First-principles data

According to r2SCAN+rVV10, Ba2OSe [Pmn21] has an electron band mass of 0.49 m₀.
At the r2SCAN level, MgWO4 [Pbcn] shows an electron band mass of 5.30 m₀.
According to r2SCAN, KBC3F5 [P21/c] has an electron band mass of 7.30 m₀.
According to r2SCAN+rVV10, Cs5PS4Cl2 [Amm2] has an electron band mass of 1.20 m₀.
At the r2SCAN level, ScB3O6 [C2] shows an electron band mass of 2.80 m₀.
At the r2SCAN level, NaLuSiO4 [Pnma] shows an electron band mass of 0.49 m₀.
According to r2SCAN, Pr2SbO5F [P21/c] has an electron band mass of 0.76 m₀.
At the r2SCAN level, LiBSe3 [P-1] shows an electron band mass of 0.56 m₀.
According to r2SCAN, Rb2CuCl2F4 [I4/mmm] has an electron band mass of 0.89 m₀.
At the r2SCAN+rVV10 level, CsGeNbS5 [P-1] shows an electron band mass of 0.63 m₀.
At the r2SCAN level, K3LiZr3S8 [R-3m] shows an electron band mass of 0.88 m₀.
At the r2SCAN level, monoclinic CaGe2O5 shows an electron band mass of 0.36 m₀.
At the r2SCAN level, Sr2LuTaO6 [P21/c] shows an electron band mass of 0.92 m₀.
According to r2SCAN+U, Ba3Cr2O6 [R-3c] has an electron band mass of 3.50 m₀.
At the r2SCAN+rVV10 level, Rb2CaBe2Se4 [C2/m] shows an electron band mass of 0.46 m₀.
At the r2SCAN level, Li3TbHo2Se6 [C2/m] shows an electron band mass of 0.44 m₀.